Simulation summary

| formula | case | theory | remark | shortest Cl-Ru distance [Å] | shortest Cl-Al distance [Å] | Bader charge of the Cl solute [e] | expansion normal to the boundary, relative to the clean one [Å] |
|---|---|---|---|---|---|---|---|
| Σ7(321)[1̄11] symmetric tilt GB of CsCl-type RuAl with Cl replacing Ru | with 3.0 solute atoms per square nanometre | DFT (r2SCAN) | the solute changed the boundary's structure | 2.37 | 2.46 | -0.80 | 0.43 |